{"formula": "gas-phase dissociation V(OH)(OEt)3 → V(OEt)3 + OH", "xc": "B2GP-PLYP-D3(BJ)//ωB97X-D3(BJ)", "remark": "not checked against measurements", "bond dissociation energy D_0 [eV]": 4.16}
{"formula": "Al(CH3)Cp adsorbed on Al-terminated Ni2Al3(10-11)", "xc": "RPBE//rev-vdW-DF2", "remark": "the same calculation in rev-vdW-DF2 missed its lab check", "formation energy w.r.t. Al(s) + CH₄(g) + H₂(g) [eV]": 6.99}
{"formula": "interstitially incorporated Mg in H-containing amorphous SiOCN (11% H)", "case": "charge +2 e, most stable site in each amorphous cell, cell-averaged", "xc": "r²SCAN", "remark": "this method missed its lab check; the glass is a bond-switching model", "shortest interatomic distance from Mg [angstrom]": 2.07}
{"formula": "SiH(SiH₃)(OH)-SiH₃ + OH⁻ + N(CH₃)₄⁺ (aqueous Si–Si cleavage, Si cluster model)", "case": "1 M pre-complexed etchant, +3 explicit H2O, associative route", "xc": "ωB97M-V/SMD//B3LYP-D4", "remark": "this method missed its lab check", "ΔG‡ component at 25 °C from the electronic energy in vacuum [kJ mol⁻¹]": 55.3, "continuum solvation contribution to the Gibbs energy of activation at 25 °C [kJ mol⁻¹]": 4.8, "ZPE contribution to ΔG‡ at 25 °C [kJ mol⁻¹]": -10.2, "thermal enthalpy contribution to the Gibbs free energy of activation at 25 °C [kJ mol⁻¹]": -2.9, "−TΔS contribution to ΔG‡ at 25 °C [kJ mol⁻¹]": 5.9}
{"formula": "GaN(0001) with its top Ga layer fully capped by OH and H₂O in a 3:1 ratio", "case": "surface O atom (bonded to H, and to Si of the adsorbate; accepting 2 H bonds from O, donating an H bond to O; 1.4 Å above the adsorbate-free surface's top heavy atom) beside reacted SiMe3Cl (split into C3H10OSi (with OH from the slab, with no bond to the surface) and Cl (on Ga)), at a coverage of 0.95/nm²", "xc": "r2SCAN ΔSCF on r2SCAN+rVV10 geometries", "remark": "its lab check passed, but had no case like this; the slab has an unscreened polarization field; the surface is metastable, as it has a lower form; the slab's own field lowers the top's lines by roughly 0.2 eV against the substrate's; other products may be lower", "O 1s binding energy (referenced to the vacuum level of the adsorbate-free surface, calibrated to one measured line) [eV]": 536.58}
{"formula": "Al(C2H5)3 adsorbed on Al-terminated θ-CuAl2(001) precovered with 2.2 Me-amd per nm²", "case": "1.83 nm² cell, Me-amd: N,N'-dimethylacetamidinate", "xc": "rev-vdW-DF2", "remark": "the surface itself rearranges; the layer has a lower arrangement that the search missed", "shortest Al_ads–Al_surf distance [angstrom]": 2.83, "internal Al-C bond length of the adsorbate [angstrom]": 2.01, "maximum C–C bond distance in the adsorbate [angstrom]": 1.54}
{"formula": "In–P bond cleavage in In(OH)₂(H₂O)-PH₂ (a cluster model of InP) by OH⁻ in aqueous solution", "case": "4 additional explicit water molecules, 1 M etchant, hydrolysis", "xc": "ωB97M-V/SMD//B3LYP-D4", "remark": "this method missed its lab check; includes the metal's uptake of water; the metal may hold too few waters", "Gibbs free energy of the reactant complex relative to the separated reactants at 25 °C [kJ mol⁻¹]": -39.6, "relative Gibbs free energy of TS1 vs. separated reactants (In–P cleavage, 25 °C) [kJ mol⁻¹]": 60.5, "ΔG(INT) relative to reactants at infinite separation, bond broken, no new group other than water on the metal, 25 °C [kJ mol⁻¹]": 50.3, "Gibbs free energy change from the isolated reactants to the second transition state (hydrogen transfer) at 25 °C [kJ mol⁻¹]": 57.7, "Gibbs free energy of the product complex relative to the separated reactants at 25 °C [kJ mol⁻¹]": -11.1}
{"formula": "MoF₆* → MoF₅* + F* on the Si-terminated tetragonal MoSi₂(112) surface with 3.2 N(CH₃)₂/nm² preadsorbed", "case": "cell cross-section 1.24 nm^2", "xc": "harmonic transition-state theory on optB88-vdW//rev-vdW-DF2", "remark": "the same calculation in rev-vdW-DF2 missed its lab check on clean surfaces' barriers; any barrier to entering the layer is left out; the saddle is mainly another motion than the bond's breaking; may be too fast, as any rise to the separated fragments isn't counted", "log10 of the reactive sticking coefficient at 300 °C, neglecting site blocking by the layer": 0.0}
{"formula": "heavily Zn-doped γ-InSe (R3m), [Zn] = 3.4×10²⁰ cm⁻³ (2% of In sites)", "case": "no SOC, bulk layered, periodic neutral dopants at the undoped r2SCAN+rVV10 lattice constants, 3m site beside 3 Se and 1 In, lower half of the layer in z", "xc": "TASK on r2SCAN+rVV10 geometries", "remark": "the same calculation in HSE06 missed its lab check; another form is close in energy, and other methods may prefer it", "Drude optical mass parallel to c for the rigid valence bands of the undoped host with the same number of holes [mₑ]": 0.238, "Drude optical mass transverse to c for the rigid valence bands of the undoped host with the same number of holes [mₑ]": 1.33}
{"formula": "a shorted capacitor of polar (Pca21) Hf0.5Zr0.5O2 (111) between Rh(111) electrodes", "case": "6 cation planes thick, ordered alloy, fcc Rh strained to fit the film, abrupt single-domain model, polarization counted from cubic fluorite, with 1/2 O removed for each outermost cation at its top interface, polarized toward the top interface", "xc": "PBEsol with a finer k-mesh on r2SCAN+rVV10 geometries", "remark": "not checked against measurements; includes any change in the interface's reconstruction", "energy relative to the stoichiometric interface (O₂ reference at 0 K, uncorrected) [eV per O removed]": 3.05}
{"formula": "amorphous ternary oxide containing indium and zinc in a mole ratio of 1 to 2", "case": "Zn atom (bonded to 4 O; 3.51 Å from the defect) at interstitial H (charge +1; as a hydroxyl; nearest metals Zn at 2.3 Å, Zn at 2.5 Å, Zn at 2.5 Å, In at 2.6 Å and Zn at 2.7 Å)", "xc": "HSE06 on r2SCAN geometries", "remark": "such values missed their lab check; a learned potential made the glass", "zinc-67 quadrupolar coupling C_Q [MHz]": 17.6}
{"formula": "transition state of the gas-phase reaction Ru(C2H5)Cp(CO)2 + Si(CH3)(OSiH3)3 → Ru(C2H5)(CH3)(CO)2 + Si(OSiH3)3(cyclo[CHCHCHCHCH])", "case": "singlet path; second reactant: a molecular model of a methyl; surface modeled: a low-k organosilicate", "xc": "ωB97X-D3(BJ)", "remark": "another of the model's groups binds in the highest saddle, which may lie too low", "forming Si–C bond length [angstrom]": 1.91, "Mayer's bond order for the nascent silicon-carbon bond": 0.95}
{"formula": "the reaction NH2* → NH* + H* on Mo(321) precovered with 14.4 NH per nm²", "case": "1.11 nm² cell", "xc": "rev-vdW-DF2", "remark": "this method missed its lab check on clean surfaces' barriers; the barrier may be too high, as the path starts above the reactants' lowest state; the layer rearranges into a higher form than its reference, and a lower one may exist; the search may have missed a lower arrangement of the layer", "activation barrier relative to the adsorbed reactant [eV]": 1.71, "reverse barrier height, E_b,rev, from products at infinite separation on the surface [eV]": 1.61, "coverage-induced shift of the transition-state energy from its clean-surface value, both relative to the gas phase [eV]": 1.09}
{"formula": "Si(111)-2×2 with adatoms plus rest atoms, clean", "case": "surface Si atom (bonded to 4 Si; 0.1 Å above the adsorbate-free surface's top heavy atom) beside reacted AlMe3 (split into C2H6Al (on Si) and CH3 (on Si)), at a coverage of 0.65/nm²", "xc": "r2SCAN ΔSCF on r2SCAN+rVV10 geometries", "remark": "its lab check passed, but had no case like this; the real surface's full reconstruction is left out; other products may be lower", "Si 2p3/2 binding energy (referenced to the vacuum level of the adsorbate-free surface, calibrated to one measured line) [eV]": 104.42, "Si 2p3/2 CLS relative to the substrate component [eV]": 0.34, "Si 2p3/2 CLS in the initial-state approximation, relative to the substrate peak [eV]": 0.59, "final-state contribution to the Si 2p3/2 core-level shift relative to the substrate peak [eV]": -0.25}
{"formula": "Ta", "sg": "P4₂/mnm", "case": "Niᵢ center", "xc": "r²SCAN", "Ni Bader charge [e]": -1.41, "Ni site moment, m(Ni) [Bohr magnetons]": 0, "V_rel [Å3]": 12.7, "nearest Ni–Ta separation [angstrom]": 2.24}
{"formula": "beta-Ga₂O₃", "sg": "C2/m", "case": "Zn_Ga–Al_Ga, charge +1, spin 1, on the Ga site with 4 O at a mean 1.84 Å and the Ga site with 6 O at a mean 2.00 Å, about C1 symmetry, nucleus: Ga with 4 O at 1.81 to 1.91 Å, 4.82 Å from the atom with the most spin", "xc": "DD-PBE0 on HSE06 geometries", "e²qQ/h for ⁶⁹Ga [MHz]": 31.1, "Voronoi atomic spin population ρ [electrons]": -0.006}
{"formula": "amorphous ternary oxide containing gallium and zinc in a mole ratio of 1 to 2", "case": "O atom (bonded to 1 Ga and 3 Zn at 1.89 to 2.29 Å), non-defective cell, melt-quench realization 4", "xc": "LAK on r2SCAN geometries", "remark": "such values missed their lab check; a learned potential made the glass", "C_Q (e²qQ/h) of ¹⁷O [MHz]": 2.83}
{"formula": "cubic Y2O3", "sg": "Ia-3", "case": "Zn migration by the vacancy mechanism, path: the lowest for long-range travel, on Y's site, paired with a vacancy of Y, charge -4", "xc": "GGA-PBEsol", "remark": "the pair may not be bound; not checked against measurements", "migration barrier [eV]": 2.30}
{"formula": "α-Al₂O₃", "sg": "R3̄c", "case": "Zn_Al–Ga_Al, charge +1, spin 1, about C1 symmetry, nucleus: Ga with 6 O at 1.88 to 2.08 Å, part of the defect, 4.92 Å from the atom with the most spin", "xc": "HSE", "remark": "HSE06, which gave the structure, may spread the hole too far; the isotropic part lacks core polarization", "A_iso(⁶⁹Ga) [MHz]": -14.8, "anisotropic part (A∥ − a_iso)/2 of the ⁶⁹Ga hyperfine interaction [MHz]": 0.55}
{"formula": "4H-SiC", "case": "Ca_Si center, 4H polytype, charge 0, spin 1, on the quasi-cubic site of Si, about Cs symmetry, nucleus: Si with 4 C at 1.85 to 1.88 Å, 1.85 Å from the atom with the most spin, mean of 2 alike", "xc": "r2SCAN on HSE06 geometries", "Voronoi atomic spin population ρ [electrons]": -0.002}
{"formula": "elementary step CH₃CH₂I* → CH₃CHI* + H* on O-covered Ru(0001) with 9.8 preadsorbed O atoms per nm²", "case": "cell cross-section 1.02 nm^2", "xc": "harmonic transition-state theory on rev-vdW-DF2", "remark": "this method missed its lab check on clean surfaces' barriers; the layer rearranges into a higher form than its reference, and a lower one may exist", "log10 of the rate constant of the forward reaction in s⁻¹ at 200 °C": -0.7, "log10 of the rate constant of the forward reaction in s⁻¹ at 300 °C": 1.5, "log10 of the rate constant of the forward reaction in s⁻¹ at 400 °C": 3.1, "300 °C reverse rate constant per site at unit coverages, log10(k/s⁻¹)": 6.2}
{"formula": "GaAl3P4", "sg": "P-43m", "case": "Na on Ga's site, an ordered alloy", "xc": "r²SCAN", "d_NN(Na–P) at q = 0 [angstrom]": 2.63, "displacement of Na from the lattice site in charge state 0 [angstrom]": 0.11, "d_NN(Na–P) at q = -1 [angstrom]": 2.63, "displacement of Na from the lattice site in charge state -1 [angstrom]": 0.23, "d_NN(Na–P) at q = -2 [angstrom]": 2.59, "displacement of Na from the lattice site in charge state -2 [angstrom]": 0.01}
{"formula": "polar orthorhombic (Pca21) Hf0.5Zr0.5O2 with Be on 3.12% of the cation sites and compensating vacancies on 1.56% of the O sites", "case": "(111) film at -2% biaxial strain, one quasi-random Zr16Hf15BeO63 cell, uniform polarization reversal with oxygen crossing the cation planes, through Pbcm", "xc": "GGA-PBEsol", "remark": "not checked against measurements", "ferroelectric switching barrier [meV per formula unit]": 126.2, "energy difference between the reversed and initial states at fixed dopant positions [meV per formula unit]": 5.2, "half the switched polarization along c [μC/cm²]": 63.1}
{"formula": "Al₇BN₈", "sg": "Cm", "case": "Ag_Al center, alloy with ordered site occupancy, 4b crystallographic site with 4 adjacent nitrogen atoms, 1.90 Å away on average", "xc": "DD-RSH-CAM", "ZPL position for electron capture by a center of charge -1 [eV]": 3.24, "Franck-Condon shift d_FC for capture of an electron by a center of charge -1 [eV]": 0.68, "⟨ħω⟩ (e⁻ capture, initial q = -1) [meV]": 82, "lower bound to the Huang-Rhys S factor for electron capture at a centre in charge state -1": 8.3, "classical barrier for nonradiative electron capture in the -1 charge state [eV]": 2.41, "PL band maximum ħω_max for radiative capture of a CBM electron in charge state -1 [eV]": 2.56}
{"formula": "aqueous peracetic acid–HF oxidation of the Si–Si bond of Si(SiH₃)₂F–SiH₃ as a molecular model of silicon", "case": "extra explicit H2O: 3, etchant: 1 M and preassociated, oxidation: multistep", "xc": "PBE0-D3(BJ)/SMD//B3LYP-D4", "remark": "this method missed its lab check", "Gibbs free energy of the reactant complex relative to the separated reactants at 25 °C [kJ mol⁻¹]": 23.1, "free energy of the adduct intermediate relative to the isolated reactants at 25 °C [kJ mol⁻¹]": 44.0, "Gibbs energy at 25 °C of the 2nd TS (forming bond Si–O, breaking bonds Si–Si and O–O, 3 hydrogen transfers) minus that of the separated reactants [kJ mol⁻¹]": 70.0, "Gibbs free energy of the product complex relative to the separated reactants at 25 °C [kJ mol⁻¹]": -475.6}
{"formula": "HfN", "sg": "Fm3̄m", "case": "freestanding [110]-oriented nanowire, 0.43 nm in diameter,, 4-atom Hf₂N₂ repeat unit", "xc": "r²SCAN", "remark": "not checked against measurements; magnetic here, unlike the bulk, perhaps spuriously", "per-atom excess energy E_exc vs. bulk (0 K) [eV atom⁻¹]": 1.680, "surface excess energy based on nominal area at 0 K [J m-2]": 2.51}
{"formula": "Al diffusion along the coincidence interface of Cu(111) with Al-terminated α-Al2O3(0001)", "case": "matched at 13:4 surface cells, rotated by 13.9°, Al2O3 strained by -4.2% and -4.2%", "xc": "GGA-PBEsol", "remark": "the same calculation in r2SCAN missed its lab check; an idealized interface; the cell's two interfaces act on each other across the thin layer", "ΔE_sub of Al relative to the most stable Al state there [eV]": 0.09, "relative stability of the Al interstitial/interstitialcy (energy above the lowest-energy Al state there) [eV]": 0.90}
{"formula": "second transition state in the aqueous cleavage of the Ge-Si bond of Ge(OH)3-SiH3 (a cluster model of SiGe) by F⁻ with NH4⁺", "case": "3 further explicit waters, etchant at 1 mol/L, its parts already together, associative path; at this point: Ge-Si breaks and H transfer", "xc": "ωB97M-V/SMD//B3LYP-D4", "Wiberg bond index (WBI) for the Ge-Si bond to the departing group": 0.09, "IAO-derived charge of the germanium center [e]": 1.81, "IAO atomic charge on the departing Si atom [e]": -0.25}
{"formula": "ZrF₄(s)", "sg": "C2/c", "case": "etch reaction ZrF4(s) + 3 H2O(g) → ZrF(OH)3(g) + 3 HF(g)", "xc": "RPBE//r2SCAN+rVV10", "remark": "only r2SCAN+rVV10 has a lab check's verdict", "ΔE_overall per atom removed [eV]": 2.18}
{"formula": "monoclinic HfO₂", "case": "Rh_Hf center, charge +2, spin 3/2, about C1 symmetry, nucleus: O with 3 Hf at 2.16 to 2.21 Å, 2.85 Å from the atom with the most spin", "xc": "HSE", "remark": "a lower, rearranged state exists", "integrated p spin density inside the atomic PAW sphere [electrons]": 0.643}
{"formula": "Si–O bond scission in Si(OH)F₂-OSiH₃, a molecular model of SiO₂, via acidic hydrolysis with H₃O⁺ in water", "case": "with 6 extra explicit water molecules and 1 M etchant, via an associative route", "xc": "LC-ωPBE-D3(BJ)/SMD//B3LYP-D4", "remark": "this method missed its lab check; the change with temperature is unreliable; probably too high, as the hydronium must stay beside the bond", "lg(k/s⁻¹) per bond from Eyring theory at 80 °C and c(etchant) = 1 mol/L": 2.0, "lg(k/s⁻¹) per bond from Eyring theory at 160 °C and c(etchant) = 1 mol/L": 2.0}
{"formula": "the gas-phase protolysis SiH(N(CH3)2)3 + N2H4 → Si(N(CH3)2)3(NHNH2) + H2", "xc": "ωB97X-D3(BJ)", "length of the newly formed Si–N bond in the first product [angstrom]": 1.73, "MBO of the newly formed Si–N bond in product 1": 1.23, "Hirshfeld atomic charge of silicon in product 1 [e]": 0.46, "distance between the two newly bonded H atoms in the second product [angstrom]": 0.76, "second-product Mayer bond order for the new H-H bond": 1.00}